Computed values

We ran MACE-MPA-0 (machine-learned potential) on strontium titanate in Pm3̄m (at the lattice parameters of SrHfO₃) and found that its longitudinal sound velocity v_l (polycrystalline) is 6.419 km s⁻¹, its shear sound speed (polycrystalline) is 3.946 km s⁻¹ and its Debye temperature from elastic constants is 535.4 K. As measured, SrTiO3 (Pm-3m) has a Debye temperature of 433 K (oxygen-deficient, n-type). As measured, SrTiO3 (perovskite, Pm-3m) has a longitudinal speed of sound of 8.03 km/s (isotropic aggregate). As measured, unstrained SrTiO3 (perovskite, cubic, Pm-3m) has a transverse speed of sound of 4.778 km/s (298 K, Hill average of single-crystal constants, ultrasonic pulse).